Simulation summary

1. amorphous Zr80Mg12Sr8 oxynitride with 6% N: r2SCAN+rVV10 (remark: a learned potential made the glass) mass density ρ_m 5.282 g/cm^3, Young's modulus 131 GPa, mean cation coordination number 6.33, mean bond length 2.175 Å, formation energy relative to the pure elements -3.44 eV/atom
2. glassy germanium-selenium (31 at.% Ge and 69 at.% Se): r2SCAN+rVV10 (remark: a learned potential made the glass) mass density ρ_m 4.140 g/cm^3, Young's modulus 15.5 GPa, average coordination number 2.62, mean bond length 2.378 Å, formation energy relative to the pure elements -0.183 eV/atom
3. glassy Ta₁₉.₅Hf₅.₉La₅.₆O₆₉: r2SCAN+rVV10 (remark: a learned potential made the glass) mass density ρ_m 7.822 g/cm^3, Young's modulus 98.7 GPa, mean cation coordination number 6.19, mean bond length 2.114 Å, formation energy relative to the pure elements -3.31 eV/atom
4. glassy germanium-antimony-tellurium (27 at.% Ge, 18 at.% Sb and 55 at.% Te): r2SCAN+rVV10 (remark: a learned potential made the glass) mass density ρ_m 5.636 g/cm^3, Young's modulus 24.3 GPa, average coordination number 2.81, mean bond length 2.797 Å, formation energy relative to the pure elements 0.0355 eV/atom
5. amorphous As40Te38.4Se21.6: a learned potential ρ_mass 5.004 g/cm^3, total atomic number density 31.38 atoms/nm³, average coordination number 2.47
6. glassy Ti₁₃.₉Ta₁₂.₃La₆.₁O₆₇.₇: r2SCAN+rVV10 (remark: a learned potential made the glass) mass density ρ_m 6.119 g/cm^3, Young's modulus 98.5 GPa, mean cation coordination number 6.01, mean bond length 2.086 Å, formation energy relative to the pure elements -3.30 eV/atom
7. glassy Y₂₂.₂Hf₁₄.₈O₆₃: r2SCAN+rVV10 (remark: a learned potential made the glass) mass density ρ_m 6.962 g/cm^3, Young's modulus 141 GPa, mean cation coordination number 6.38, mean bond length 2.223 Å, formation energy relative to the pure elements -3.82 eV/atom
8. glassy germanium-antimony-selenium (50 at.% Ge, 11 at.% Sb and 39 at.% Se): r2SCAN+rVV10 (remark: a learned potential made the glass) mass density ρ_m 5.042 g/cm^3, Young's modulus 37.4 GPa, average coordination number 3.15, mean bond length 2.523 Å, formation energy relative to the pure elements -0.0515 eV/atom
9. amorphous Hf50Lu50 oxide: r2SCAN+rVV10 (remark: a learned potential made the glass) mass density ρ_m 9.195 g/cm^3, Young's modulus 132 GPa, mean cation coordination number 6.16, mean bond length 2.169 Å, formation energy relative to the pure elements -3.74 eV/atom
10. amorphous Al36Hf36Ti28 oxide: r2SCAN+rVV10 (remark: a learned potential made the glass) mass density ρ_m 6.120 g/cm^3, Young's modulus 156 GPa, mean cation coordination number 5.71, mean bond length 1.983 Å, formation energy relative to the pure elements -3.44 eV/atom
11. melt-quenched amorphous cobalt-tantalum-copper (74 at.% Co, 17 at.% Ta and 9 at.% Cu): DFT (r2SCAN) (remark: a learned potential made the glass) mass density ρ_m 10.95 g/cm^3, average coordination number 12.4, mean bond length 2.586 Å, formation energy relative to the pure elements 0.100 eV/atom
12. glassy Zr₁₄.₆La₁₀.₃Si₇.₁Al₃.₆O₆₄.₃: r2SCAN+rVV10 (remark: a learned potential made the glass) mass density ρ_m 4.976 g/cm^3, Young's modulus 101 GPa, mean cation coordination number 5.92, mean bond length 2.175 Å, formation energy relative to the pure elements -3.54 eV/atom
13. glassy tungsten-molybdenum-silicon-boron (35 at.% W, 22 at.% Mo, 10 at.% Si and 33 at.% B): DFT (r2SCAN) (remark: a learned potential made the glass) mass density ρ_m 12.24 g/cm^3, average coordination number 11.2, mean bond length 2.601 Å, formation energy relative to the pure elements -0.00931 eV/atom
14. glassy Nb₂₃Si₄.₄Ti₂.₁O₇₀.₅: r2SCAN+rVV10 (remark: a learned potential made the glass) mass density ρ_m 3.721 g/cm^3, Young's modulus 59.4 GPa, mean cation coordination number 5.18, mean bond length 1.901 Å, formation energy relative to the pure elements -2.87 eV/atom
15. melt-quenched amorphous cobalt-boron-carbon (78 at.% Co, 12 at.% B and 10 at.% C): DFT (r2SCAN) (remark: a learned potential made the glass) mass density ρ_m 8.330 g/cm^3, average coordination number 11.6, mean bond length 2.388 Å, formation energy relative to the pure elements 0.161 eV/atom
16. glassy Ta₂₂.₆Ga₈.₄O₆₉: r2SCAN+rVV10 (remark: a learned potential made the glass) mass density ρ_m 7.034 g/cm^3, Young's modulus 91.5 GPa, mean cation coordination number 5.35, mean bond length 1.947 Å, formation energy relative to the pure elements -2.79 eV/atom
17. glassy Zn₂₅.₈Mg₁₂.₉Al₉.₁O₅₂.₃: r2SCAN+rVV10 (remark: a learned potential made the glass) mass density ρ_m 4.330 g/cm^3, Young's modulus 102 GPa, mean cation coordination number 4.23, mean bond length 1.953 Å, formation energy relative to the pure elements -2.24 eV/atom
18. glassy Bi₂₂.₄W₁₁O₆₆.₆: r2SCAN+rVV10 (remark: a learned potential made the glass) mass density ρ_m 7.525 g/cm^3, Young's modulus 39.6 GPa, mean cation coordination number 5.50, mean bond length 2.188 Å, formation energy relative to the pure elements -1.77 eV/atom
19. amorphous Zn64In36 oxide: r2SCAN+rVV10 (remark: a learned potential made the glass) mass density ρ_m 6.134 g/cm^3, Young's modulus 96.3 GPa, mean cation coordination number 4.62, mean bond length 2.054 Å, formation energy relative to the pure elements -1.63 eV/atom
20. glassy germanium-antimony-tellurium-selenium (26 at.% Ge, 6 at.% Sb, 56 at.% Te and 12 at.% Se): r2SCAN+rVV10 (remark: a learned potential made the glass) mass density ρ_m 5.328 g/cm^3, Young's modulus 19.7 GPa, average coordination number 2.66, mean bond length 2.660 Å, formation energy relative to the pure elements 0.0100 eV/atom
21. glassy Y₁₇.₄Ta₁₆.₁O₆₆.₄: r2SCAN+rVV10 (remark: a learned potential made the glass) mass density ρ_m 6.938 g/cm^3, Young's modulus 110 GPa, mean cation coordination number 6.50, mean bond length 2.175 Å, formation energy relative to the pure elements -3.48 eV/atom
22. amorphous In62Si26Zn12 oxide: r2SCAN+rVV10 (remark: a learned potential made the glass) mass density ρ_m 5.529 g/cm^3, Young's modulus 93.2 GPa, mean cation coordination number 5.03, mean bond length 2.031 Å, formation energy relative to the pure elements -2.11 eV/atom
23. amorphous Co75B20Ni5: DFT (r2SCAN) (remark: a learned potential made the glass) mass density ρ_m 8.376 g/cm^3, average coordination number 12.2, mean bond length 2.402 Å, formation energy relative to the pure elements 0.0332 eV/atom
24. glassy Ta₁₆.₇Y₁₆.₇O₆₆.₇: r2SCAN+rVV10 (remark: a learned potential made the glass) mass density ρ_m 6.903 g/cm^3, Young's modulus 108 GPa, mean cation coordination number 6.38, mean bond length 2.165 Å, formation energy relative to the pure elements -3.45 eV/atom